Computed values

HfTe4 (P4/mcc); r2SCAN+rVV10; formation energy per atom -0.58 eV atom⁻¹
Y₂MgAs₂Te (P4/nmm, No. 129); r2SCAN; formation energy per atom -1.52 eV atom⁻¹
PbNiO3 (R3c); r2SCAN+U; formation energy per atom -1.15 eV atom⁻¹
NaAg₁₆Hg₆TcSi₈O₃₂ (C2, No. 5); r2SCAN; formation energy per atom -1.29 eV atom⁻¹
ordered Ba₀.₅Sr₀.₅Ca₂Ru₄Si₄ (Amm2, No. 38); r2SCAN; formation energy per atom -0.71 eV atom⁻¹
KSr₂Ti₂TaN₆ (P4/nmm, No. 129); r2SCAN; formation energy per atom -1.41 eV atom⁻¹
Sc₂NCl₂ (R3̄m, No. 166); r2SCAN+rVV10; formation energy per atom -2.34 eV atom⁻¹
Sc₅Ge₄ (Pnma, No. 62); r2SCAN; formation energy per atom -0.93 eV atom⁻¹
KBa7Cu4(AsO4)7(SO4) (Pm); HSE06; formation energy per atom -1.92 eV atom⁻¹
BaLaPdPt (Pmmn, No. 59); r2SCAN+rVV10; formation energy per atom -0.89 eV atom⁻¹
Zr₄MoC₄N (P6₃/mmc, No. 194); r2SCAN; formation energy per atom -1.03 eV atom⁻¹
Sn₂(BF₄)F₃ (C2/m, No. 12), nonmagnetic calculation; r2SCAN+rVV10; formation energy per atom -2.72 eV atom⁻¹
NaSr₂O(PO₄) (I4/mcm, No. 140); r2SCAN; formation energy per atom -2.81 eV atom⁻¹
Ti6Fe5In2 (R-3m); r2SCAN; formation energy per atom -0.12 eV atom⁻¹
Mo₃GaSi₅ (Fdd2, No. 43); r2SCAN; formation energy per atom -0.36 eV atom⁻¹
Li3VO4 (P-43m); r2SCAN+U; formation energy per atom -2.48 eV atom⁻¹
Ba3SnO5 (I4/mcm); r2SCAN; formation energy per atom -2.54 eV atom⁻¹
Pt₆CuGa (Fm3̄m, No. 225); r2SCAN; formation energy per atom -0.28 eV atom⁻¹
CsKAgNbS4 (C2/c); r2SCAN+rVV10; formation energy per atom -1.20 eV atom⁻¹
NaLiPtCuSn₂ (P2₁/c, No. 14); r2SCAN; formation energy per atom -0.33 eV atom⁻¹
Ba₄Sb₆O₁₉ (I23, No. 197); r2SCAN; formation energy per atom -2.15 eV atom⁻¹
LiSr4BiTe3 (Pmmn); r2SCAN; formation energy per atom -1.66 eV atom⁻¹
AlB2-type HfB₂ (P6/mmm, No. 191); r2SCAN; formation energy per atom -1.07 eV atom⁻¹; vs expt.: formation enthalpy = -328.9 kJ/mol (hexagonal, 298 K)
Cu(NO₃)₂ (Cmc2₁, No. 36); r2SCAN+U+rVV10; formation energy per atom -0.45 eV atom⁻¹; vs expt.: Cu(NO3)2 (phase not stated): formation enthalpy = -303 kJ/mol (298 K)
Ruddlesden-Popper K₃Mn₂F₇; r2SCAN+rVV10; formation energy per atom -3.03 eV atom⁻¹
CsAgHfTe₃ (Cmcm, No. 63); r2SCAN+rVV10; formation energy per atom -0.89 eV atom⁻¹
OsAsP (P2₁2₁2₁, No. 19); r2SCAN; formation energy per atom -0.43 eV atom⁻¹
LiTi3O4 (Amm2); r2SCAN; formation energy per atom -2.76 eV atom⁻¹
MnZn₅In₁₁AlSn₆Sb₂₄ (P1, No. 1); r2SCAN+rVV10; formation energy per atom -0.13 eV atom⁻¹
Y2Mg3Pb3 (P63/mcm); r2SCAN; formation energy per atom -0.40 eV atom⁻¹
BeB₁₀C₄ (C2, No. 5); r2SCAN; formation energy per atom 0.00 eV atom⁻¹
Cu₃ZnGa₂Si₅AsP₁₂ (I4̄, No. 82); r2SCAN; formation energy per atom -0.30 eV atom⁻¹